LAK ΔSCF on r²SCAN geometries predicts that an In atom (with a share of the trapped electrons; neighbours O at 2.10, 2.18 and 2.26 Å; nearest metal In at 2.85 Å; 2.63 Å from the defect) at interstitial H (charge -1; as a hydroxyl; nearest metals In at 2.6 Å, In at 2.7 Å, In at 2.8 Å, In at 3.5 Å and In at 3.6 Å) in amorphous In₂O₃ (remark: not checked against measurements; a learned potential made the glass; the structure isn't a minimum in HSE06; it may ionize in a larger cell; metals trap two of the electrons, and in HSE06 such forms are almost never as stable as charge +1; includes a lasting rearrangement of the glass; without the cell's charged background, about 0.2 eV higher per unit of positive charge) has an In 3d core-level binding energy shift relative to the In average in the defect-free film of -0.18 eV.

HSE06 ΔSCF on r²SCAN geometries predicts that an In atom (with a share of the trapped electrons; neighbours O at 2.06, 2.15 and 2.16 Å; nearest metal In at 2.87 Å; 1.28 Å from the defect) at an O vacancy with one H 4.0 Å away (charge -1; as H on metal; the missing O was bonded to 2 In and 2 Zn; the metals nearest to the vacant site are In at 1.3 Å, In at 1.7 Å, In at 2.8 Å, Zn at 3.8 Å and Ga at 3.8 Å) in amorphous In-Ga-Zn-O (In:Ga:Zn = 3:1:2) (remark: not checked against measurements; a learned potential made the glass; metals trap two of the electrons, and in HSE06 such forms are almost never as stable as charge +1; without the cell's charged background, about 0.2 eV higher per unit of positive charge) has an In 3d core-level binding energy shift relative to the In average in the defect-free film of -0.53 eV.

r²SCAN ΔSCF predicts that an In atom (neighbours O at 2.12, 2.17, 2.18, 2.26 and 2.31 Å; H at 1.94 Å; nearest metal Zn at 3.22 Å; 1.94 Å from the defect) at interstitial H (charge -1; as H on metal; nearest metals In at 1.9 Å, In at 2.0 Å, In at 2.9 Å, In at 3.1 Å and In at 3.3 Å) in In-Zn-O in the amorphous phase (In:Zn at. ratio 5:1) (remark: not checked against measurements; a learned potential made the glass; usually not the lowest form at this charge; includes a lasting rearrangement of the glass; without the cell's charged background, about 0.2 eV higher per unit of positive charge) has an In 3d core-level binding energy shift relative to the In average in the defect-free film of 0.11 eV.

r²SCAN ΔSCF gives an In atom (with a share of the trapped electrons; neighbours O at 2.09, 2.20, 2.31 and 2.32 Å; nearest metal In at 2.89 Å; 2.71 Å from the defect) at interstitial H (charge -1; as a hydroxyl; nearest metals Ga at 2.5 Å, In at 2.7 Å, In at 2.9 Å, In at 2.9 Å and In at 2.9 Å) in amorphous In-Ga-Zn-O (In:Ga:Zn = 10:1:1) (remark: not checked against measurements; a learned potential made the glass; metals trap two of the electrons, and in HSE06 such forms are almost never as stable as charge +1; without the cell's charged background, about 0.2 eV higher per unit of positive charge) an In 3d core-level binding energy shift relative to the In average in the defect-free film of -0.31 eV.

HSE06 ΔSCF on r²SCAN geometries gives a metal with a share of the trapped electrons at an O vacancy (charge 0) in amorphous In-Ga-Zn-O (In:Ga:Zn = 3:2:1) (remark: not checked against measurements; a learned potential made the glass; some sites may ionize in a larger cell; some sites aren't minima in HSE06; some sites include a lasting rearrangement of the glass) an In 3d XPS binding-energy shift from the element's average in the defect-free film (mean over the 9 sites 5-fold coordinated by O) of -0.45 eV.

r²SCAN ΔSCF predicts that an In atom (with a share of the trapped electrons; neighbours O at 2.12, 2.19, 2.21, 2.27 and 2.34 Å; nearest metal In at 2.93 Å; 2.08 Å from the defect) at an O vacancy (charge 0; the missing O was bonded to 3 In and 1 Zn; nearest metals In at 2.0 Å, In at 2.1 Å, Zn at 2.5 Å, In at 2.7 Å and Zn at 2.9 Å) in amorphous In-Ga-Zn-O (In:Ga:Zn = 3:1:1) (remark: not checked against measurements; a learned potential made the glass; it may ionize in a larger cell) has an In 3d core-level binding energy shift relative to the In average in the defect-free film of -0.46 eV.

LAK ΔSCF on r²SCAN geometries predicts that an In atom (with a share of the trapped electrons; neighbours O at 2.19, 2.20, 2.21 and 2.21 Å; nearest metal Zn at 2.62 Å; 3.95 Å from the defect) at interstitial H (charge -1; as a hydroxyl; nearest metals Zn at 2.5 Å, In at 2.6 Å, In at 2.6 Å, Zn at 2.7 Å and In at 2.9 Å) in amorphous In-Zn oxide (In:Zn = 2:1) (remark: not checked against measurements; a learned potential made the glass; it may ionize in a larger cell; metals trap two of the electrons, and in HSE06 such forms are almost never as stable as charge +1; includes a lasting rearrangement of the glass; without the cell's charged background, about 0.2 eV higher per unit of positive charge) has an In 3d core-level binding energy shift relative to the In average in the defect-free film of -0.51 eV.

r²SCAN ΔSCF predicts that the nearest metal to an H on metal at interstitial H (charge -1) in In-Ga-O in the amorphous phase (In:Ga at. ratio 1:1) (remark: not checked against measurements; a learned potential made the glass; without the cell's charged background, about 0.2 eV higher per unit of positive charge; some sites include a lasting rearrangement of the glass; most sites probably have a lower form) has an In 3d binding energy minus its mean value in the defect-free film (minimum over 12 In sites) of -0.77 eV, a XPS binding-energy shift of In 3d from the indium average in the defect-free film (highest value among 12 sites where the probed atom is In) of 0.34 eV, a ΔEB(In 3d) averaged over the 4 sites with a first coordination shell of 4 O and 1 H, measured from the mean In value in the film without defects of -0.12 eV and a ΔEB(In 3d) averaged over the 6 sites with a first coordination shell of 5 O and 1 H, measured from the mean In value in the film without defects of -0.46 eV.

r²SCAN ΔSCF on HSE06 geometries gives an In atom (bonded to 6 O at 2.16 to 2.36 Å; 1.7 Å from the defect's centre; 1.0 Å into the amorphous In3GaZn2O8 from the interface) at an O vacancy with added 2 H (charge +4; at the interface) in a stack of a-HfO₂/a-In₃GaZn₂O₈ stack (remark: atoms' shifts narrowly missed their lab check; one small model of the interface; includes a wider rearrangement of the stack; the passivant doesn't stay bonded at the defect) a ΔEB(In 3d) referenced to the average line position inside the a-In₃GaZn₂O₈ layer without the defect of 1.28 eV.